Calculated properties

| crystal | symmetry | functional | result |
|---|---|---|---|
| cubic UGe3 | Pm-3m | r²SCAN | near-Fermi-level density of states (DOS, window half-width ≈ 0.2 eV) 0.825 states/eV per atom; avg. Fermi velocity v_F 3.671 10⁵ m/s; isotropic shear modulus μ (Hill approximation) 58.83 GPa; Hill-averaged Young's modulus 151.2 GPa; elastic modulus C11 173.9 GPa; elastic modulus C12 89.06 GPa |
| cubic LaC2 | Fm-3m | DFT-LDA | near-Fermi-level density of states (DOS, window half-width ≈ 0.2 eV) 0.892 states/eV per atom; avg. Fermi velocity v_F 5.061 10⁵ m/s |